{"compound": "gas-phase protolytic ligand exchange between IrF6 and CH3C(O)OH forming Ir(CH3C(O)O)F5 and HF", "method": "PBE0-D3(BJ)//ωB97X-D3(BJ)", "remark": "the same calculation in ωB97M-V missed its lab check on transition metals' reaction enthalpies; strong spin-orbit coupling is left out", "reaction enthalpy at 298 K [kJ/mol]": 23.3}
{"compound": "In vacancy in the interfacial region between Al2O3 and the As-terminated In0.5Ga0.5As(001) substrate", "system": "2.3 Å into the In0.5Ga0.5As from interface 2, the lower As-terminated (001) face of In0.5Ga0.5As against Al2O3, at a site bonded to 4 As", "method": "HISS", "remark": "one site in one model; one charge is only metastable; the defect moves or rebonds away from this site; includes a wider rearrangement of the stack; the same calculation in HSE06 missed its lab check", "transition level above valence band of In0.5Ga0.5As (+1/-2) [eV]": 0.85}
{"compound": "rhombohedral barium titanate", "space_group": "R3m", "system": "P atom occupying an O lattice site", "method": "HSE06", "distance from the P atom to its nearest neighbour, Ti (charge -1) [Å]": 2.23, "displacement of the P atom from the lattice site (charge -1) [Å]": 0.07}
{"compound": "hydroxylated α-cristobalite SiO2(101) (single silanols, 4.9 OH/nm²)", "system": "reaction O-BCl(OH)* + H2O → O-B(OH)2* + HCl (co-reactant's ligand exchange; following O-H* + BCl3 → O-BCl2* + HCl and then O-BCl2* + H2O → O-BCl(OH)* + HCl; the grafted B is bonded to one O of the surface), 1.63 nm² cell", "method": "HSE06-D3(BJ)//r2SCAN+rVV10", "remark": "not checked against measurements", "adsorption energy before reaction (negative if bound) [eV]": -0.74, "reaction energy (from the separated reactants to the separated products) [eV]": -0.37, "reaction energy (from the separated reactants to the adsorbed products, before desorption) [eV]": -0.84, "desorption energy of the gaseous product [eV]": 0.47}